Computed values

Compound & System & Functional & Remark & Result \\
\hline
H-covered Si(001)-2×1 with unrebonded SB steps & reaction Si3H8(g) + H* → SiH3* + Si2H6(g) (exchange with a surface group; the molecule's Si atom gives one of its own H atoms to the leaving group, and takes the surface's) at a surface Si atom at a step's edge, 4.73 nm² cell & transition-state theory on HSE06-D3(BJ)//r2SCAN+rVV10 & not checked against measurements & lg(k/s⁻¹), adsorbed state → TS, at 800 °C 5.0; lg(k/s⁻¹), adsorbed state → TS, at 1000 °C 6.1 \\
a-SiO2 (4.1 OH/nm²) & reaction O-H* + GaMe3 → O-GaMe2* + CH4 (first ligand exchange), in-plane supercell area of 1.45 nm² & transition-state theory on HSE06-D3(BJ)//r2SCAN+rVV10 & r2SCAN+rVV10 missed its lab check on barriers; one patch of a glass that a learned potential made & log10(kf/s⁻¹) at 400 °C starting from the adsorbed pre-reaction complex 10.7 \\
otherwise H-covered Si(001) with a (2×1) reconstruction & reaction CH3* + H* → CH4(g) (recombinative desorption) at the two atoms of one dimer (Si-CH3 and Ge-H), A = 2.36 nm² per surface cell & transition-state theory on ωB97M-V//r2SCAN+rVV10 with a CCSD(T) cluster correction & r2SCAN+rVV10 missed its lab check on barriers; a higher saddle may lie on the way; other bonds change too; the surface rearranged as it relaxed & log10[k(400 °C)/s⁻¹] -7.3; log10[k(600 °C)/s⁻¹] -2.5; log10[k(800 °C)/s⁻¹] 0.5; log10[k(1000 °C)/s⁻¹] 2.5 \\